Relaxed structures from a DFT study of an O vacancy near the interface of amorphous SiO2 on β-Ga2O3(010)

They can include metastable forms and reference structures, such as a clean host or a free molecule. Learned potentials proposed many of the starting structures, and made any amorphous part.

A periodic cell (Ga64O175Si40, charge +2), relaxed in r2SCAN:
279
Lattice="12.2476 0 0 -2.7362 11.2917 0 0 0 24.9266" pbc="T T T"
O 1.191 3.087 0.119
O 8.747 5.126 0.323
O 9.944 2.728 0.396
Ga 9.767 6.731 0.498
O 7.619 10.509 0.483
Ga 0.214 4.539 0.596
Ga 6.73 5.107 0.553
Ga 4.104 0.878 0.719
O 6.11 1.351 0.834
O 5.265 4.158 0.779
O 4.596 7.036 0.793
O 8.392 8.067 0.767
O 3.963 9.62 0.773
O 1.12 6.099 0.885
O 2.185 0.662 0.994
O 0.521 8.789 0.986
Ga 5.558 10.365 1.002
Ga -2.198 11.222 0.992
Ga 2.881 6.399 1.23
O -1.508 6.813 2.058
O -0.733 4.129 2.176
Ga 0.413 7.447 2.227
Ga 2.899 9.538 2.221
O -2.247 9.789 2.176
O -0.034 1.192 2.283
Ga 4.46 3.821 2.309
O 6.937 5.911 2.288
O 6.329 8.945 2.339
O 1.776 10.954 2.346
Ga 7.097 1.549 2.418
O 3.767 2.116 2.359
O 7.834 3.24 2.356
Ga 9.742 3.416 2.401
Ga 5.66 7.216 2.418
O 8.366 0.205 2.496
Ga 1.863 1.766 2.46
O 3.16 5.126 2.517
O 2.432 7.712 2.507
Ga 8.265 9.077 2.494
O 9.24 4.826 3.744
Ga 9.878 6.57 3.714
Ga -1.09 9.937 3.7
Ga 11.225 0.894 3.783
O 10.007 2.262 3.834
O 1.52 2.971 3.84
Ga 0.269 4.305 3.754
Ga 7.238 4.581 3.777
O 0.864 6.057 3.84
O 0.037 8.509 3.786
O 3.958 9.649 3.823
O 2.263 0.403 3.879
Ga 4.293 0.679 3.889
O 6.111 1.309 3.926
O 5.416 3.992 3.895
O 4.725 6.933 3.943
O 8.593 7.88 3.856
Ga 5.779 10.226 3.944
O 7.818 10.438 3.865
Ga 2.873 6.32 4.024
O -0.052 1.093 5.342
O 7.751 3.197 5.35
O -0.702 4.046 5.298
O -1.452 6.729 5.302
Ga 2.975 9.386 5.349
O -2.055 9.707 5.293
Ga 7.129 1.45 5.444
Ga 1.779 1.708 5.352
O 3.763 1.979 5.378
Ga 9.718 3.434 5.368
Ga 4.402 3.742 5.432
O 7.018 5.708 5.361
Ga 0.373 7.358 5.356
O 2.354 7.622 5.417
O 6.343 8.842 5.372
Ga 8.354 9.1 5.386
O 1.727 10.733 5.393
O 8.344 0.076 5.454
O 3.152 5.099 5.472
Ga 5.776 7.053 5.461
O 9.96 2.187 6.826
O 1.551 2.879 6.838
Ga 0.321 4.235 6.815
O 9.225 4.715 6.832
Ga 9.779 6.491 6.826
O 8.568 7.871 6.832
Ga -1.053 9.867 6.843
O 2.288 0.355 6.893
Ga 4.263 0.602 6.924
Ga 11.2 0.85 6.866
O 6.08 1.188 6.932
Ga 7.225 4.486 6.874
O 0.909 5.987 6.909
O 0.135 8.476 6.911
O 3.957 9.549 6.906
Ga 5.808 10.119 6.91
O 7.839 10.387 6.883
O 5.379 3.906 6.992
Ga 2.922 6.246 7.006
O 4.783 6.84 6.991
Ga 1.787 1.677 8.301
O 7.734 3.07 8.348
Ga 9.74 3.315 8.334
O -0.676 3.935 8.324
Ga 8.338 9.059 8.335
O 8.315 0.027 8.423
O -0.016 0.984 8.392
O 7.097 5.654 8.414
O -1.482 6.62 8.381
Ga 0.362 7.227 8.437
O 2.357 7.564 8.443
O 6.327 8.804 8.399
Ga 2.947 9.334 8.439
O -2.06 9.618 8.375
Ga 7.052 1.351 8.479
O 3.766 1.964 8.482
O 3.164 5.063 8.523
Ga 5.832 6.989 8.53
O 1.715 10.703 8.482
Ga 4.459 3.751 8.63
O 10.072 2.065 9.843
O 1.46 2.759 9.829
O 9.324 4.543 9.782
O 8.513 7.777 9.75
Ga 11.264 0.723 9.939
Ga 0.278 4.158 9.856
Ga 7.361 4.339 9.897
Ga 9.726 6.373 9.873
Ga -1.076 9.685 9.926
Ga 5.795 10.108 9.854
O 7.817 10.332 9.889
O 2.268 0.173 9.975
Ga 4.203 0.637 9.981
O 6.021 1.172 10.012
O 0.898 5.874 9.965
Ga 2.916 6.29 10.007
O 4.817 6.885 10.049
O -0.058 8.208 10.029
O 3.937 9.591 9.967
O 5.509 4.097 10.131
Ga 1.77 1.608 11.269
O 7.849 3.076 11.268
Ga 9.727 3.16 11.314
O 2.373 7.541 11.348
Ga 8.132 8.751 11.28
O 3.622 1.845 11.422
O -0.648 3.78 11.447
O 7.288 5.708 11.421
Ga 5.367 5.777 11.435
O 9.922 9.561 11.382
O 8.179 0.087 11.496
Ga 7.003 1.508 11.544
O 3.534 5.146 11.48
O 6.293 9.104 11.5
O 0.054 0.809 11.602
Ga 3.06 9.194 11.562
O 9.918 6.21 11.68
Ga 0.57 7.12 11.653
O 1.616 10.388 11.784
Ga 3.457 3.508 12.115
O 1.663 3.144 12.55
Si 8.488 6.271 12.47
Si -2.245 10.749 12.48
Si 5.56 10.125 12.572
O -0.017 8.481 12.744
Si 0.304 4.097 12.79
O 0.589 5.651 12.804
O 8.17 7.792 12.834
O 9.799 2.286 12.924
O -0.702 11.063 12.863
O 5.957 1.477 13.024
O 4.141 9.532 12.98
Si 0.552 9.946 12.96
O 5.29 6.191 13.275
O 4.59 3.698 13.743
O 9.06 10.422 13.709
O 8.642 5.333 13.783
O 6.437 10.58 13.832
Si 5.809 2.578 14.121
O -0.368 3.405 14.094
Si 10.535 2.516 14.318
Si 4.587 5.324 14.38
O 7.129 3.353 14.492
O 1.081 10.034 14.501
Si 7.798 10.822 14.648
O 3.038 5.56 14.81
Si 8.363 4.292 14.958
O 10.777 1.076 15.056
O 9.613 3.372 15.351
O 5.2 1.917 15.514
O 1.342 7.54 15.62
O 5.399 5.165 15.79
Si 1.269 9.163 15.841
O 7.733 9.847 15.934
Si 2.41 6.396 16.062
O 7.949 5.012 16.346
O 6.816 7.353 16.418
O 2.66 9.644 16.529
O 5.202 9.396 16.647
Si 6.598 5.8 16.71
O 3.676 7.203 16.708
Si 4.511 2.332 16.835
Si 6.734 8.919 16.789
O 0.14 9.522 16.953
O 3.077 1.758 17.072
O 1.803 5.304 17.141
Si 3.833 8.754 17.181
O 5.223 3.142 17.946
O 10.403 1.982 18.048
O 0.743 1.983 18.312
O 6.279 5.482 18.285
O 7.771 2.258 18.383
O 7.071 9.048 18.355
Si 2.27 1.522 18.508
Si -0.018 9.745 18.546
Si 1.205 5.571 18.648
O 8.859 10.971 18.563
O -0.398 5.38 18.714
Si 11.649 1.264 18.814
Si 9.26 2.76 18.816
O 3.709 8.725 18.804
O -0.444 11.273 18.841
O 1.576 7.113 18.878
O -1.19 8.772 19.039
Si 5.61 4.286 19.108
O 9.57 4.258 19.207
O 1.326 9.57 19.436
Si 7.878 9.946 19.384
O 3.047 2.406 19.575
Si 2.351 8.323 19.605
Si 10.678 5.299 19.823
Si 7.214 2.045 19.937
O 1.759 4.635 19.857
O 4.282 4.729 19.858
O 9.889 6.678 20.005
O 6.501 3.468 20.204
Si 10.153 8.244 20.253
O 8.728 8.979 20.317
O 6.902 10.849 20.33
O 6.438 0.765 20.437
O 11.355 1.523 20.405
O 8.864 2.055 20.438
Si 3.041 3.814 20.398
Si 10.006 0.928 21.112
O 2.625 7.849 21.105
O -0.972 4.866 21.262
O -1.397 8.577 21.658
O 4.208 0.951 21.814
Si 5.696 0.363 21.897
O 3.221 3.427 21.942
O 3.21 10.093 22.134
Si 2.846 8.56 22.545
O 9.905 0.886 22.653
Si 11.13 4.232 22.742
Si 3.415 2.002 22.812
O -0.221 2.892 22.787
O 9.538 3.855 22.893
O 6.535 1.226 22.959
O 1.895 1.434 22.953
O 4.079 7.721 23.221
Si -1.885 8.709 23.188
O 8.813 9.308 23.334
O 1.507 8.431 23.43
Si 0.743 2.107 23.834
O 10.312 7.255 23.825
O -0.872 9.706 23.947
O 6.368 6.245 24.043
O -0.828 5.019 24.114
O 4.075 2.186 24.23
Si 5.292 7.412 24.229
O 7.509 3.136 24.343
O 6.221 8.795 24.264
O -0.189 0.864 24.438
Si 7.013 1.573 24.436
Si 9.013 3.737 24.409
O 1.532 10.788 24.435
Ga 10.17 0.963 24.457
Si 0.697 9.44 24.471
Si 7.797 9.092 24.557
O 8.322 0.625 24.752

A periodic cell (Ga64O175Si40, charge +2), relaxed in r2SCAN:
279
Lattice="12.2476 0 0 -2.7362 11.2917 0 0 0 24.9266" pbc="T T T"
O 1.211 3.137 0.164
O 8.674 5.115 0.306
Ga 9.847 6.648 0.348
O 9.908 2.738 0.435
Ga 6.714 5.202 0.527
O 7.808 10.539 0.505
Ga 4.059 0.855 0.69
O 5.291 4.179 0.697
Ga 0.192 4.543 0.67
O 8.449 8.049 0.716
O 6.104 1.295 0.81
O 4.582 7.047 0.782
O 3.882 9.576 0.764
O 1.112 6.105 0.872
O 2.13 0.631 0.971
O 0.539 8.77 0.961
Ga 5.484 10.299 0.996
Ga -2.287 11.228 0.957
Ga 2.871 6.402 1.213
O -1.515 6.781 1.986
Ga 4.459 3.798 2.206
O -0.748 4.101 2.224
Ga 0.383 7.432 2.195
Ga 2.843 9.509 2.225
O -2.247 9.789 2.174
O -0.072 1.189 2.279
O 3.744 2.103 2.302
O 6.913 5.918 2.289
O 6.331 8.932 2.302
O 1.734 10.931 2.341
Ga 7.072 1.514 2.403
Ga 1.839 1.739 2.436
O 7.813 3.201 2.362
Ga 9.722 3.375 2.41
Ga 5.636 7.215 2.42
O 8.342 0.164 2.475
O 3.168 5.109 2.473
O 2.408 7.682 2.521
Ga 8.286 9.04 2.46
Ga 7.226 4.554 3.745
O 9.222 4.797 3.727
Ga 9.874 6.535 3.662
Ga -1.106 9.909 3.68
Ga 11.21 0.855 3.788
O 9.986 2.22 3.845
O 1.516 2.931 3.841
O 5.407 3.958 3.808
Ga 0.26 4.259 3.786
O 0.858 6.011 3.844
O 8.591 7.845 3.832
O 0.009 8.465 3.766
O 3.955 9.616 3.806
O 2.245 0.374 3.866
Ga 4.274 0.641 3.886
O 6.094 1.268 3.921
O 4.707 6.914 3.941
Ga 5.784 10.203 3.927
O 7.81 10.397 3.855
Ga 2.855 6.285 3.997
Ga 1.764 1.659 5.344
O 3.749 1.931 5.344
O 7.74 3.151 5.347
Ga 4.382 3.695 5.319
O -0.721 3.996 5.319
O -1.471 6.676 5.278
Ga 0.354 7.306 5.33
Ga 2.987 9.342 5.34
O -2.067 9.658 5.28
O 8.346 0.042 5.443
O -0.072 1.052 5.353
Ga 7.115 1.405 5.439
Ga 9.7 3.386 5.376
O 3.145 5.059 5.435
O 7 5.66 5.352
Ga 5.774 7.016 5.447
O 2.345 7.581 5.415
O 6.351 8.801 5.365
Ga 8.352 9.047 5.376
O 1.722 10.677 5.383
O 9.943 2.146 6.843
O 1.547 2.809 6.847
Ga 0.318 4.168 6.826
O 9.195 4.679 6.836
Ga 9.793 6.443 6.83
O 8.575 7.824 6.848
Ga -1.075 9.801 6.832
O 2.271 0.28 6.876
Ga 4.255 0.527 6.918
Ga 11.192 0.814 6.889
O 6.077 1.117 6.931
O 5.368 3.842 6.876
Ga 7.212 4.425 6.857
O 0.901 5.929 6.905
O 0.105 8.407 6.891
O 3.982 9.506 6.892
Ga 5.829 10.093 6.899
O 7.849 10.343 6.89
Ga 2.911 6.219 6.963
O 4.78 6.814 6.977
Ga 1.78 1.565 8.31
O 7.681 3.023 8.35
Ga 9.71 3.269 8.347
O -0.693 3.901 8.332
O -0.044 0.952 8.431
O 3.768 1.847 8.405
Ga 4.386 3.628 8.424
O -1.501 6.571 8.421
Ga 0.356 7.182 8.417
O 2.372 7.521 8.416
O 6.362 8.774 8.412
Ga 8.357 9.021 8.354
Ga 2.982 9.278 8.428
O -2.056 9.583 8.389
O 5.607 11.29 8.412
Ga 7.042 1.29 8.485
O 3.198 5.029 8.475
O 6.972 5.556 8.456
Ga 5.817 6.98 8.513
O 1.723 10.618 8.476
O 9.222 4.528 9.719
O 1.554 2.754 9.76
Ga 0.336 4.119 9.817
O 8.525 7.743 9.81
O 10.052 2.088 9.9
Ga 7.22 4.292 9.906
O 0.958 5.844 9.936
Ga 9.689 6.311 9.918
Ga -1.047 9.672 9.933
Ga 5.827 10.098 9.859
O 7.822 10.324 9.949
O 2.29 0.162 9.985
Ga 4.229 0.525 9.984
Ga 11.256 0.747 10.01
O 5.374 3.758 10.006
Ga 2.941 6.253 9.962
O 4.795 6.954 10.024
O -0.035 8.178 9.994
O 3.971 9.58 9.952
O 6.07 1.048 10.05
Ga 1.863 1.761 11.319
O 7.799 3.128 11.282
Ga 9.723 3.328 11.307
O 2.433 7.531 11.326
Ga 8.169 8.755 11.329
O 3.742 1.799 11.377
O -0.593 3.808 11.394
O -2.306 9.579 11.388
O 8.265 0.072 11.492
Ga 4.188 3.529 11.475
O 3.664 5.218 11.497
O 6.29 9.031 11.548
Ga 3.07 9.211 11.538
O 0.15 0.844 11.611
Ga 7.075 1.487 11.563
O 7 5.738 11.552
Ga 0.637 7.084 11.612
O 9.689 5.867 11.74
Ga 5.219 6.338 11.701
O 1.592 10.334 11.759
O 1.804 3.251 12.417
Si -2.192 10.776 12.486
Si 8.307 6.17 12.55
O -0.097 8.417 12.633
Si 5.581 10.12 12.587
Si 0.438 4.088 12.711
O 0.622 5.665 12.793
O 9.793 2.437 12.907
O 8.195 7.735 12.851
Si 0.545 9.834 12.94
O 4.133 9.583 12.955
O -0.657 10.993 12.953
O 6.085 1.56 13.08
O 5.259 4.067 13.49
O 4.819 6.655 13.493
O 9.043 10.44 13.664
O 8.295 5.271 13.9
O 6.441 10.572 13.855
O -0.214 3.359 14.007
Si 5.943 2.679 14.178
Si 10.63 2.596 14.257
Si 4.925 5.4 14.435
O 1.198 9.695 14.424
Si 7.816 10.881 14.633
O 7.286 3.088 14.94
O 10.791 1.14 14.979
Si 8.426 4.232 15.126
O 4.774 2.386 15.275
O 9.841 3.53 15.321
O 3.504 4.812 15.404
O 1.587 7.144 15.528
O 5.93 5.591 15.656
Si 1.407 8.804 15.743
O 7.777 9.978 15.969
Si 3.966 3.277 16.322
Si 2.543 6.061 16.265
O 2.791 9.303 16.406
O 5.311 8.985 16.483
O 8.223 4.986 16.556
O 2.712 2.446 16.832
O 3.794 6.884 16.846
O 7.442 7.489 16.782
Si 6.981 5.959 16.855
Si 6.874 8.997 16.866
O 0.263 9.127 16.852
Si 3.949 8.49 17.156
O 1.806 5.078 17.31
O 4.914 3.702 17.537
O 2.697 0.148 18.159
O 10.476 2.239 18.152
Si 2.386 1.716 18.259
O 7.815 2.342 18.298
O 6.382 5.633 18.334
Si 0.098 9.83 18.312
O 6.83 9.498 18.391
O 0.825 2.017 18.527
O 8.813 11.172 18.718
O -0.403 5.256 18.804
Si 1.189 5.462 18.791
O 3.748 8.597 18.763
Si 9.235 2.92 18.868
Si 5.466 4.43 18.891
O 1.569 7.022 18.881
Si 11.66 1.46 18.964
O -1.236 9.217 18.974
O 1.363 9.546 19.299
O 3.218 2.444 19.436
O 9.472 4.411 19.368
Si 2.349 8.279 19.547
Si 7.798 10.144 19.469
Si 7.116 2.073 19.782
O 4.22 4.891 19.787
O 10.057 6.898 19.798
O 6.237 3.404 19.919
Si 10.654 5.425 19.882
O 1.735 4.55 20.006
Si 10.165 8.469 20.113
O 8.648 9 20.177
O 6.425 0.775 20.371
O 8.741 2.161 20.429
Si 3.131 3.801 20.352
O 11.269 1.746 20.53
O 6.909 10.974 20.546
O 2.593 7.841 21.067
Si 9.913 1.133 21.201
O -1.056 5.146 21.388
O -1.447 8.763 21.558
Si 5.691 0.356 21.823
O 4.189 0.907 21.799
O 3.378 3.405 21.882
O 3.187 10.083 22.046
Si 2.824 8.57 22.495
O 9.8 1.186 22.74
Si 3.436 2.002 22.779
O -0.171 3.152 22.85
Si 11.081 4.42 22.829
O 6.536 1.147 22.935
O 1.87 1.555 22.906
O 9.521 3.951 22.929
Si -1.943 8.744 23.089
O 4.09 7.798 23.2
O 8.76 9.349 23.27
O 1.487 8.425 23.385
O 10.199 7.25 23.628
Si 0.745 2.224 23.826
O -0.914 9.65 23.94
O 6.382 6.369 24.034
O 4.066 2.163 24.216
Si 5.277 7.502 24.239
O 7.511 3.04 24.299
O -0.968 5.124 24.298
O -0.196 0.979 24.393
Si 7.019 1.488 24.41
Si 8.963 3.713 24.418
O 6.211 8.904 24.372
Si 0.668 9.418 24.438
O 1.487 10.773 24.404
Ga 10.169 0.984 24.507
Si 7.839 9.117 24.566
O 8.33 0.531 24.761

A periodic cell (Ga64O175Si40, charge +1, net moment 1 μB), relaxed in r2SCAN:
279
Lattice="12.2476 0 0 -2.7362 11.2917 0 0 0 24.9266" pbc="T T T"
O 1.179 3.143 0.158
O 8.659 5.116 0.291
O 9.906 2.743 0.426
Ga 9.827 6.65 0.381
Ga 6.702 5.29 0.522
O 7.904 10.57 0.515
Ga 4.064 0.842 0.695
O 5.399 4.128 0.708
Ga 0.102 4.497 0.697
O 8.453 8.066 0.729
O 3.857 9.617 0.734
O 6.112 1.279 0.801
O 4.75 7.132 0.825
Ga 2.804 6.279 0.938
O 2.119 0.625 0.967
O 0.535 8.783 0.961
Ga 5.464 10.292 1.008
Ga -2.312 11.239 0.957
O 0.921 6.037 1.067
O -1.581 6.798 2.026
Ga 4.449 3.825 2.165
Ga 0.386 7.43 2.201
Ga 2.816 9.447 2.188
O -2.242 9.803 2.194
O -0.076 1.203 2.281
O 3.75 2.106 2.29
O -0.808 4.057 2.266
O 6.955 5.944 2.311
O 6.355 8.981 2.33
O 1.743 10.916 2.333
Ga 7.057 1.513 2.397
Ga 1.843 1.748 2.421
O 7.812 3.193 2.377
Ga 9.694 3.346 2.437
O 3.164 5.116 2.404
Ga 5.658 7.246 2.433
O 2.413 7.628 2.445
O 8.345 0.179 2.473
Ga 8.299 9.051 2.479
Ga 7.21 4.574 3.726
Ga 9.84 6.526 3.685
Ga -1.094 9.91 3.682
Ga 11.216 0.863 3.796
O 1.509 2.933 3.834
O 5.405 3.959 3.785
Ga 0.254 4.269 3.787
O 9.203 4.78 3.778
O 0.024 8.469 3.771
O 3.952 9.611 3.783
O 2.249 0.38 3.864
Ga 4.275 0.635 3.866
O 6.088 1.269 3.921
O 9.961 2.194 3.877
O 0.857 6.002 3.905
Ga 2.858 6.296 3.888
O 4.719 6.922 3.943
O 8.572 7.854 3.86
Ga 5.781 10.211 3.917
O 7.821 10.411 3.889
Ga 1.769 1.672 5.329
O 3.75 1.936 5.343
Ga 4.375 3.71 5.288
O -0.728 3.988 5.325
O -1.48 6.683 5.29
Ga 0.362 7.299 5.324
Ga 2.99 9.339 5.316
O -2.061 9.663 5.287
O 8.336 0.041 5.444
O -0.062 1.06 5.362
Ga 7.109 1.406 5.435
O 7.73 3.147 5.373
Ga 9.686 3.395 5.376
O 3.151 5.079 5.393
O 6.995 5.664 5.358
Ga 5.768 7.021 5.445
O 2.353 7.583 5.404
O 6.348 8.809 5.385
Ga 8.351 9.06 5.382
O 1.723 10.677 5.374
O 1.55 2.82 6.842
Ga 0.315 4.176 6.82
Ga 7.203 4.427 6.844
Ga 9.79 6.448 6.837
Ga -1.07 9.802 6.832
O 2.272 0.284 6.881
Ga 4.252 0.534 6.893
Ga 11.191 0.821 6.888
O 6.071 1.119 6.933
O 9.938 2.148 6.851
O 5.36 3.845 6.859
O 9.191 4.683 6.855
O 0.9 5.931 6.92
Ga 2.908 6.231 6.914
O 8.575 7.832 6.86
O 0.106 8.406 6.894
O 3.975 9.512 6.886
Ga 5.823 10.09 6.89
O 7.849 10.35 6.906
O 4.778 6.82 6.981
Ga 1.774 1.577 8.294
Ga 9.707 3.277 8.342
O -0.691 3.901 8.334
O -0.045 0.957 8.435
O 3.763 1.856 8.404
O 7.677 3.022 8.36
Ga 4.377 3.641 8.398
O -1.502 6.573 8.432
Ga 0.358 7.186 8.412
O 2.37 7.526 8.415
O 6.361 8.775 8.423
Ga 8.357 9.026 8.355
Ga 2.975 9.284 8.416
O -2.053 9.587 8.396
O 5.604 11.286 8.413
Ga 7.043 1.288 8.478
O 3.191 5.04 8.455
O 6.967 5.553 8.458
Ga 5.815 6.98 8.51
O 1.717 10.625 8.467
O 9.22 4.527 9.727
O 1.559 2.755 9.759
Ga 0.338 4.12 9.815
O 8.522 7.744 9.815
Ga 4.225 0.551 9.947
O 10.049 2.089 9.904
Ga 7.212 4.281 9.894
O 0.958 5.844 9.945
Ga 2.94 6.264 9.937
Ga 9.685 6.311 9.922
Ga -1.042 9.67 9.935
Ga 5.82 10.092 9.854
O 2.292 0.161 9.997
Ga 11.253 0.749 10.009
O 6.068 1.05 10.045
O 5.362 3.76 9.989
O 4.794 6.954 10.024
O -0.027 8.179 9.999
O 3.961 9.583 9.95
O 7.82 10.325 9.96
Ga 1.864 1.746 11.309
O 7.788 3.131 11.286
Ga 9.716 3.331 11.302
O 2.44 7.524 11.328
Ga 8.164 8.759 11.329
O 3.746 1.792 11.373
Ga 4.166 3.528 11.44
O -0.591 3.805 11.394
O -2.303 9.571 11.393
O 8.257 0.074 11.494
O 3.654 5.216 11.49
Ga 3.061 9.211 11.535
O 0.15 0.838 11.615
Ga 7.066 1.488 11.559
O 6.988 5.74 11.562
Ga 0.645 7.074 11.611
O 6.284 9.031 11.55
O 9.68 5.866 11.746
Ga 5.205 6.334 11.701
O 1.584 10.317 11.787
O 1.805 3.234 12.415
Si -2.194 10.768 12.489
Si 8.297 6.173 12.552
O -0.097 8.392 12.649
Si 5.572 10.12 12.584
Si 0.443 4.078 12.707
O 0.632 5.653 12.797
O 9.787 2.444 12.905
O 8.19 7.738 12.854
O 4.128 9.579 12.955
Si 0.539 9.812 12.956
O -0.664 10.972 12.973
O 6.086 1.555 13.084
O 5.26 4.067 13.498
O 4.803 6.651 13.496
O 9.031 10.438 13.662
O 8.29 5.277 13.906
O 6.429 10.572 13.857
O -0.211 3.349 14.006
Si 5.942 2.678 14.176
Si 10.628 2.597 14.253
Si 4.921 5.396 14.436
O 1.181 9.68 14.448
Si 7.805 10.88 14.63
O 7.289 3.084 14.938
O 10.781 1.14 14.977
Si 8.425 4.23 15.125
O 4.778 2.381 15.28
O 9.844 3.534 15.318
O 3.504 4.806 15.415
O 1.587 7.134 15.549
O 5.928 5.591 15.657
Si 1.405 8.794 15.765
O 7.769 9.982 15.97
Si 3.973 3.271 16.329
Si 2.547 6.052 16.281
O 2.794 9.294 16.417
O 5.312 8.979 16.496
O 8.219 4.978 16.557
O 2.722 2.436 16.842
O 7.451 7.484 16.759
Si 6.981 5.957 16.851
O 3.797 6.877 16.859
Si 6.878 8.989 16.865
O 0.271 9.117 16.882
Si 3.951 8.483 17.172
O 1.812 5.069 17.327
O 4.924 3.7 17.539
O 10.48 2.233 18.146
O 2.722 0.144 18.18
Si 2.397 1.711 18.273
O 7.815 2.336 18.297
O 6.379 5.645 18.33
Si 0.112 9.825 18.341
O 6.849 9.463 18.396
O 0.831 2 18.527
O 8.81 11.163 18.704
O -0.399 5.258 18.806
Si 1.193 5.46 18.807
O 3.755 8.591 18.778
Si 9.237 2.913 18.864
Si 5.47 4.438 18.892
O 1.58 7.018 18.895
Si 11.662 1.449 18.96
O -1.231 9.226 18.994
O 9.471 4.408 19.345
O 1.373 9.533 19.329
O 3.222 2.45 19.444
Si 7.803 10.137 19.471
Si 2.364 8.265 19.58
Si 7.117 2.079 19.785
O 4.218 4.897 19.779
O 10.04 6.899 19.756
O 6.25 3.42 19.917
Si 10.644 5.428 19.871
O 1.734 4.545 20.02
Si 10.168 8.458 20.121
O 8.66 9.015 20.201
O 6.418 0.787 20.368
O 8.746 2.164 20.425
Si 3.138 3.807 20.364
O 11.269 1.732 20.523
O 6.897 10.976 20.524
O 2.624 7.807 21.088
Si 9.912 1.127 21.198
O -1.083 5.159 21.378
O -1.431 8.702 21.564
Si 5.685 0.351 21.824
O 4.192 0.925 21.799
O 3.404 3.42 21.888
O 3.163 10.073 21.995
Si 2.86 8.563 22.513
O 9.803 1.162 22.734
Si 3.445 2.015 22.79
O -0.17 3.16 22.809
Si 11.061 4.411 22.816
O 6.547 1.106 22.94
O 1.876 1.582 22.891
O 9.505 3.93 22.906
Si -1.92 8.727 23.101
O 4.167 7.871 23.199
O 8.791 9.348 23.267
O 1.514 8.425 23.388
O 10.217 7.247 23.666
Si 0.74 2.243 23.807
O -0.884 9.652 23.913
O 6.434 6.419 23.988
O 4.064 2.168 24.228
O 7.526 3.007 24.268
O -1.005 5.093 24.285
Si 5.331 7.551 24.267
O -0.193 0.999 24.366
Si 7.037 1.466 24.41
Si 8.953 3.715 24.408
O 6.255 8.977 24.379
Si 0.687 9.416 24.435
O 1.491 10.781 24.388
Ga 10.178 0.998 24.511
Si 7.878 9.149 24.576
O 8.354 0.517 24.767
